First-principles data

Within DD-PBE0 on HSE06 geometries, nitrogen-site phosphorus in hexagonal GaN (charge +1, spin 1/2, about C1 symmetry, nucleus: Ga with 3 N at 1.90 to 1.92 Å and 1 P at 2.29 Å, 2.29 Å from the atom with the most spin) (remark: the isotropic part lacks core polarization) is found to have an A<sub>iso</sub>(⁶⁹Ga) of -111 MHz and an axial hyperfine coupling constant b of ⁶⁹Ga (with A∥ = a + 2b) of 26.3 MHz.